DFT results

[r²SCAN] Fe5Pt4 intermetallic (I4/mmm): CIELAB lightness L* = 82, a* value = 1, b* coordinate in CIELAB colour space = -1, CIELAB chroma C* = 1